Calculated properties

vdW-DF3-opt2 run on indium monoselenide (InSe) [C2/m] finished: theoretical density = 4.82 g/cc, energy above the convex hull of competing phases = 53 meV/atom [lab value: InSe (rhombohedral, R3m): density = 5.53 g/cm³]